DFT results

## cubic SrP (space group Fm-3m)
PET-OMAD-S (machine-learned potential) results
total energy with respect to the C2/m structure: 263.4 meV per atom

## orthorhombic In4Bi (space group Cmce)
DFT (PBEsol) results
total energy with respect to the C2/m structure: 38.39 meV per atom

## SbSe2 (space group P-3m1)
PET-MAD-S 1.6 (machine-learned potential) results
remark: doubtful: it includes the strain energy of another functional's geometry
total energy with respect to the C2/m structure: 51.82 meV per atom

## tetragonal CuAsSe4 (space group I-4)
AM05 results
remark: doubtful: it includes the strain energy of another functional's geometry
total energy with respect to the C2/m structure: 148.1 meV per atom

## hexagonal gadolinium oxide (space group P-3m1)
r2SCAN meta-GGA results
remark: doubtful: it includes the strain energy of another functional's geometry
total energy with respect to the C2/m structure: 10.38 meV per atom

## trigonal ordered Mg0.5Zn0.5O (space group P3m1)
PBEsol+D3(BJ) results
remark: doubtful: it includes the strain energy of another functional's geometry
total energy with respect to the C2/m structure: 53.77 meV per atom

## trigonal CoCl3 (cobalt(III) chloride) (space group P-31m)
DFT-LDA results
total energy with respect to the C2/m structure: 6.47 meV per atom

## rhombohedral RhCo (space group R-3m)
r2SCAN meta-GGA results
remark: doubtful: it includes the strain energy of another functional's geometry
total energy with respect to the C2/m structure: -7.48 meV per atom